SrCa2I6 in C2/m by r²SCAN+rVV10 → density ρ 3.97 g/cc, energy relative to competing phases 39 meV/atom, cohesive energy of the solid 3.52 eV atom⁻¹
Sr2NiTiO6 in Fm-3m by r²SCAN+rVV10 → formation enthalpy -2.72 eV atom⁻¹
Cs3In4Bi4 in I4/mmm by r²SCAN+rVV10 → signed spin polarisation of the current (majority +, minority −) 0.0 %, square root of the Fermi-surface average of v_F² 8.82 10⁵ m/s, ω_p,min over all directions 0.49 eV, ρλ 36.8 10⁻¹⁶ Ω m², product of bulk resistivity and mean free path along the most favourable axis 24.8 10⁻¹⁶ Ω m², plasma frequency maximized over polarization directions 4.33 eV
ZrBeB in P63/mmc by DFT-r2SCAN → density ρ 5.24 g/cc, cohesive energy of the solid 5.86 eV atom⁻¹, total density of states (TDOS) at E_F 0.36 per eV per atom
Na3TmTl4 in Im-3m by DFT-PBEsol → mean linear thermal expansion coefficient at 300 K (full QHA, PBEsol) 29.3 ppm/°C, degree of compensation of positive thermal expansion by NTE modes at T = 300 K, calculated with PBEsol 0.0 %, (∂T/∂P)_S at 300 K from PBEsol 13.9 K/GPa
Li3MgTeCl3 in R3m by r²SCAN+rVV10 → net magnetization 0.00 μB/atom
RbKAu2I4 in I222 by r²SCAN+rVV10 → average volume per atom 39.0 A^3/atom
CsRu2P2 in I4/mmm by DFT-r2SCAN → average volume per atom 23.0 A^3/atom
Cd3(BO3)2 in R-3c by r²SCAN+rVV10 → formation enthalpy -1.91 eV atom⁻¹
CuNbO3F in P-1 by DFT-r2SCAN → density ρ 4.95 g/cc, cohesive energy of the solid 5.58 eV atom⁻¹
Hg5As2I4 in I-4 by r²SCAN+rVV10 → formation enthalpy -0.22 eV atom⁻¹
cubic caesium potassium antimonide by DFT-HSE06 → computed smallest direct band-gap energy E_g,dir 1.77 eV; vs measured: band gap = 1.0 eV (cubic, p-type photocathode)
ZrIrSb in F-43m by r²SCAN with spin-orbit coupling → conduction-band-edge spin splitting calculated with r²SCAN 0.000 meV, valence-band-edge spin splitting calculated with r²SCAN 1 meV, r2SCAN valence-band split-off energy 0.642 eV, r²SCAN conduction-band-edge Rashba constant 0.03 eV Å, valley splitting energy at the top of the valence band with the r2SCAN meta-GGA 0.000 meV
B4P4N4Se3 in C2/m by r²SCAN with independent particles and HSE06's gap → independent-particle electronic dielectric constant 4.39, Abbe value 15.5, spread of the absorption onset energy E_onset between polarisations 0.28 eV, photovoltaic efficiency limit for an absorber thickness of 500 nm 3.2 %, linear absorption coefficient at a wavelength of 589 nm 0.00 per μm
ZrSCl in Pmmn by r²SCAN+rVV10 → density ρ 3.93 g/cc, energy relative to competing phases 6 meV/atom, cohesive energy of the solid 5.43 eV atom⁻¹, total density of states (TDOS) at E_F 0.36 per eV per atom
Ni3InGa2 in P6/mmm by DFT-r2SCAN → average volume per atom 14.8 A^3/atom
IrCuSnSb in P3m1 by DFT-r2SCAN → bulk modulus B 114 GPa
CsHBr2 in I4/mcm by PBE0 → average volume per atom 35.9 A^3/atom
CaCl2F12 in P4/nbm by DFT-r2SCAN → formation enthalpy -1.23 eV atom⁻¹
NaZr3AsS4 in P3m1 by r²SCAN+rVV10 → average volume per atom 20.9 A^3/atom
CaHgPb2 in P4/mmm by DFT-r2SCAN → spectral bandwidth of optical hyperbolicity 0.00 eV, chroma 4, L* 90, CIELAB a* 2, b* component in CIE L*a*b* color space 3, plasma energy (minimum over polarisation directions) 6.48 eV
C3HSe in Cmcm by DFT-HSE06 → computed band-gap energy 2.21 eV
La2S in R-3m by DFT-r2SCAN → average volume per atom 32.9 A^3/atom
monoclinic BaBiO3 in C2/m by DFT-r2SCAN → density ρ 7.90 g/cc, cohesive energy of the solid 4.56 eV atom⁻¹; vs measured: BaBiO3 (orthorhombic): density = 7.88 g/cm³